Simulation summary

Mo₂S₂SeTe, atomically thin sheet | GGA-PBEsol (remark: doubtful: two programs disagree under PBEsol) | optical absorption of the free-standing film at λ = 589 nm: 13.58 % | optical absorption of the free-standing film at λ = 193 nm: 11.46 %